First-principles data

compound; space group; method; atomic volume [A^3/atom]
N2S3O2; C2/c; HSE06+D3(BJ); 17.3
rhombohedral Au2Ag3; R-3m; PBEsol; 16.8
tetragonal La5NaS8; I-4; PET-OMat-S+D3(BJ) (machine-learned potential); 23.0
tetragonal AgScSiSe4; I-4; r2SCAN+SOC; 26.1